## NaNO3 in R-3
r2SCAN+rVV10 results
exfoliation energy: 14.1 meV/Å²

## vanadium oxide (V₃O₇) in No. 14
r2SCAN+D4 results
exfoliation energy: 18.3 meV/Å²

## Co2TeO6 in R-3
r2SCAN+U+rVV10 results
exfoliation energy: 22.3 meV/Å²

## Tl₂Ge₅S₆ in No. 4
vdW-DF3-opt2 results
exfoliation energy: 19.6 meV/Å²

## 4H(a)-TaSe₂
r2SCAN+rVV10 results
exfoliation energy: 22.4 meV/Å²
exfoliation energy without the dispersion term: 4.7 meV/Å²

## Nb₄C₂SeCl₂ in No. 160
optB86b-vdW results
exfoliation energy: 21.4 meV/Å²

## Te2SO7 in Pmn21
r2SCAN+D4 results
exfoliation energy: 43.7 meV/Å²
exfoliation energy without the dispersion term: 29.5 meV/Å²

## Ta4Se9 in R3m
r2SCAN+D4 results
exfoliation energy: 13.9 meV/Å²
exfoliation energy without the dispersion term: 3 meV/Å²

## PbSn3Nb4O12F4 in P-1
r2SCAN+rVV10 results
exfoliation energy: 35.3 meV/Å²
exfoliation energy without the dispersion term: 18.7 meV/Å²

## Mn13(As3O6)4(OH)14 in P-1
r2SCAN+U+rVV10 results
exfoliation energy: 12.8 meV/Å²

## vanadium sulfide (V₇S₁₅) in No. 2
r2SCAN+rVV10 results
exfoliation energy: 20.8 meV/Å²

## zirconium telluride (Zr₆Te₅) in No. 38
r2SCAN+rVV10 results
exfoliation energy: 29.2 meV/Å²
exfoliation energy without the dispersion term: 7.3 meV/Å²

## Si₂O₃S in No. 12
r2SCAN+rVV10 results
exfoliation energy: 6.8 meV/Å²

## Sc3Ta2S10 in C2/m
r2SCAN+D4 results
exfoliation energy: 19.2 meV/Å²

## potassium strontium chromium phosphide (KSr₂Cr₄P₄) in No. 12
r2SCAN+rVV10 results
exfoliation energy: 29.6 meV/Å²
exfoliation energy without the dispersion term: 21.1 meV/Å²

## Cu₅CdSi₈O₂₀(OH)₄ in No. 1
r2SCAN+U+rVV10 results
exfoliation energy: 15.5 meV/Å²